DFT results

compound & symmetry & case & lab value & functional & remark & result \\
\hline
SnMgO2 & P21/m & - & - & DFT (r2SCAN) & - & average Mg-site bond length (4 nearest neighbors) 1.999 Å \\
hexagonal Fe$_3$As & P6$_3$/mmc & - & - & DFT (r2SCAN) & - & volume 12.6 Å³/atom \\
monoclinic NpSi$_2$ & C2/c & +1% biaxial strain in the (010) plane & - & DFT-PBEsol & - & magnetization M 0.00 μB per atom \\
tetragonal CoNi$_2$Hg & P4/mmm & - & - & WC & - & ΔH$_f$ 0.10 eV atom⁻¹ \\
La4Zn4SiGe3 & C2 & - & - & DFT (LDA) & doubtful: it includes the strain energy of another functional's geometry & ΔH$_f$ -0.67 eV atom⁻¹ \\
Sc3CoGa3Ge2 & P-62m & -1.5% uniaxial strain along [1-100] & - & DFT (LDA) & - & electronic density of states near the Fermi level (within about 0.2 eV) 0.323 states/eV per atom \\
Rb2BaZn2S4 & P1 & - & - & PET-MAD-S 1.6 (machine-learned potential) & - & compression modulus 29 GPa \\
tetragonal Ta$_2$P & I4/mcm & - & - & PET-MAD-S 1.6 (machine-learned potential) & - & polycrystalline shear modulus in the Voigt-Reuss-Hill approximation 101.5 GPa; Hill Young's modulus E$_H$ 259.4 GPa; elastic constant C$_{11}$ 356.7 GPa; elastic constant C$_{12}$ 126.2 GPa; elastic constant C$_{13}$ 141.1 GPa; elastic constant C$_{33}$ 247.2 GPa \\
orthorhombic FeCoSe$_3$ & Cmc2$_1$ & - & - & DFT-PBEsol & - & electronic density of states near the Fermi level (within about 0.2 eV) 0.485 states/eV per atom \\
orthorhombic Pt$_4$NiGa & Cmmm & spins alternating (010) planes & - & DFT-PBEsol & - & magnetization M 0.00 μB per atom \\
monoclinic Sn$_3$Si$_2$GeN$_8$ & Cm & at 10 GPa & - & LAK & - & reciprocal of the direction-averaged inverse hole effective mass 0.749 m_e \\
rhombohedral BaGa$_2$B$_2$S$_7$ & R32 & - & - & TM & - & conduction-band effective mass 0.76 m_e \\
Mg4Bi2N & I4/mmm & - & - & DFT-PBEsol & - & frequency of the lowest Γ-point optical mode (negative values denote imaginary frequencies) 54.37 cm-1 \\
hexagonal Ni$_8$AgAu$_3$ & P$\bar{6}$m2 & - & - & LAK & - & electronic density of states near the Fermi level (within about 0.4 eV) 0.962 states/eV per atom; spin polarization near the Fermi level -70.41 %; max. atomic spin moment m$_s$ 1.004 μ_B \\
R-Nb2O5 & C2/m & +1% biaxial strain in the (010) plane & Nb2O5 (α): electron mass = 4 m_e (oxygen-deficient, n-type, Seebeck effect) & LAK & - & conduction-band effective mass 0.73 m_e \\
AgFe2SbTe4 & Aem2 & -2.4% biaxial strain in the (001) plane & - & DFT (r2SCAN) & doubtful: it relaxed to a cell whose proportions differ from the given one's by over 8% & magnetization M 0.00 μB per atom \\
trigonal SrYZn$_2$Ga$_2$ & P$\bar{3}$m1 & - & - & DFT (r2SCAN) & - & electronic density of states near the Fermi level (within about 0.2 eV) 0.363 states/eV per atom \\
DyPbPd₂ & Fm3̄m, no. 225 & - & - & DFT-PBEsol & - & electronic density of states near the Fermi level (within about 0.2 eV) 2.401 states/eV per atom; average v$_F$ 1.288 10⁵ m/s; spin polarization near the Fermi level -79.43 %; max. atomic spin moment m$_s$ 4.727 μ_B \\
tetragonal Ti$_2$MoSi$_2$ & P4/mbm & - & - & DFT-PBEsol & - & electronic density of states near the Fermi level (within about 0.2 eV) 0.424 states/eV per atom \\
tetragonal CdHgSe$_2$ & P4/mmm & - & - & DFT-PBEsol & - & compression modulus 72 GPa \\
Y6Fe4AgAu & I4/mmm & - & - & DFT (r2SCAN) & doubtful: it relaxed to a cell whose proportions differ from the given one's by over 8% & volume 21.9 Å³/atom \\
trigonal Fe$_7$Al$_2$ & P$\bar{3}$m1 & - & - & PET-OMat-S (machine-learned potential) & without LO-TO splitting & highest phonon wavenumber at q = 0 (without LO–TO splitting) 354 cm-1 \\
KLiSeO4 & Imm2 & Imm2 order & - & DFT-PBEsol & doubtful: a missing or small moment may come from starting with too little spin, or none & ΔH$_f$ -1.20 eV atom⁻¹ \\
triclinic Cd$_3$P$_2$O$_8$ & P$\bar{1}$ & - & - & DFT-PBEsol & without LO-TO splitting & highest phonon wavenumber at q = 0 (without LO–TO splitting) 1029 cm-1 \\